DFT results

Formula  Case  Functional  Remark  Result
free-standing (110) slab of tetragonal (P42/nmc) ZrO₂ with 2 cation layers  indexed on a 3.6 × 3.6 × 5.2 Å cell, with 2 H2O taken up on each face per 26 Å² cell  one-shot HSE06 on r2SCAN+rVV10 orbitals and geometries  the same calculation in r2SCAN+rVV10 missed its lab check; the bare film was held to its symmetry  adsorption energy per H₂O relative to the bare film (negative if favorable) -2.247 eV
free-standing (001) slab of polar orthorhombic (Pca21) Hf₀.₅Zr₀.₅O₂ with 6 cation layers  polar axis c, Hf and Zr in alternate planes, with 2 × (OH⁻ added on the positive face and H⁺ added on the negative face) per 26 Å² cell, faces named by its polarization as cut  r2SCAN+rVV10  not checked against measurements; the film left that phase as it relaxed, and what it became depends on the search; rough, as the bare film leaves this phase  reaction energy ΔE per +/− charge pair deposited on the surfaces of the adsorbate-free slab, with H₂O as reactant (negative if downhill) -2.404 eV